Calculated properties

Crystal	Space group	Method	Result	observed
NiGe2	Cmcm	r²SCAN	crystal density 6.36 g/cm^3; energy relative to competing phases 250 meV atom⁻¹; cohesive energy 4.06 eV atom⁻¹; DOS(E_F) 0.41 per eV per atom	-
YB2C2	P4/mbm	r²SCAN	crystal density 4.38 g/cm^3; energy relative to competing phases -48 meV atom⁻¹; cohesive energy 6.88 eV atom⁻¹; DOS(E_F) 0.18 per eV per atom	-
TaIrCa2O6	P21/c	PBEsol	crystal density 7.83 g/cm^3; energy relative to competing phases 60 meV atom⁻¹	-
TaZr2CN2	I4/mmm	r²SCAN	crystal density 9.49 g/cm^3; energy relative to competing phases 48 meV atom⁻¹; cohesive energy 7.55 eV atom⁻¹; DOS(E_F) 0.28 per eV per atom	-
rock-salt BaO	Fm-3m	LDA	crystal density 6.35 g/cm^3; energy relative to competing phases 9 meV atom⁻¹	density 5.992 g/cm³ (rock salt, 298 K, X-ray density)
Na2Ni7O14	P-1	r2SCAN+U	crystal density 4.21 g/cm^3; energy relative to competing phases 50 meV atom⁻¹	-
Sc2Sr4O6Te	I4/mmm	r2SCAN+rVV10	crystal density 4.91 g/cm^3; energy relative to competing phases -1 meV atom⁻¹; cohesive energy 6.01 eV atom⁻¹	-
MoNbCuO6	P21	r²SCAN	crystal density 5.56 g/cm^3; energy relative to competing phases 23 meV atom⁻¹; cohesive energy 5.78 eV atom⁻¹	-
Ga5Tl3O12	P21	r²SCAN	crystal density 7.59 g/cm^3; energy relative to competing phases 42 meV atom⁻¹; cohesive energy 4.28 eV atom⁻¹	-
MoTaTi	P3m1	r²SCAN	crystal density 10.75 g/cm^3; energy relative to competing phases 40 meV atom⁻¹; cohesive energy 6.18 eV atom⁻¹; DOS(E_F) 1.02 per eV per atom	-
AlTaHf2C2	P63/mmc	r²SCAN	crystal density 11.22 g/cm^3; energy relative to competing phases 36 meV atom⁻¹; cohesive energy 7.39 eV atom⁻¹; DOS(E_F) 0.33 per eV per atom	-
SnAgLa3S7	P63	r2SCAN+rVV10	crystal density 5.09 g/cm^3; energy relative to competing phases -8 meV atom⁻¹; cohesive energy 5.18 eV atom⁻¹	density 5.158 g/cm³ (hexagonal, X-ray density)